DFT results

diffusion of Co along the fcc Rh Σ5 (210)[001] symmetric tilt GB by GGA-PBEsol (remark: the same calculation in r2SCAN missed its lab check) => ΔE for moving the solute from its most stable bulk Rh site to the segregation site (negative = downhill) -0.27 eV
interfacial diffusion of Sc along the Ti-terminated Rh(111)–TiN(111) coincidence boundary, 16:13 coincidence cell, rotation angle 13.9°, TiN strained by -0.4% and -0.4% by GGA-PBEsol (remark: the same calculation in r2SCAN missed its lab check; an idealized interface; metastable, as the host can rebuild around the defect) => ΔE for moving the solute from its most stable bulk Rh site to the segregation site (negative = downhill) -0.06 eV
Cl diffusion along the coincidence interface of Rh(111) with two sheets of graphene, matched at 13:16 surface cells, rotated by 13.9°, graphene strained by -1.6% and -1.6% by RPBE+D4 (remark: the same calculation in r2SCAN missed its lab check; an idealized interface; its electronic state is unsure; its dispersion energy is unsure) => ΔE for moving the solute from its most stable bulk Rh site to the segregation site (negative = downhill) -2.91 eV
diffusion of Zn along the Rh(111)–α-quartz SiO2(0001) coincidence boundary, SiO2 being O-terminated, 13:4 coincidence cell, rotation angle 13.9°, SiO2 strained by -1.5% and -1.5% by r²SCAN (remark: this method missed its lab check; an idealized interface) => ΔE for moving the solute from its most stable bulk Rh site to the segregation site (negative = downhill) -0.84 eV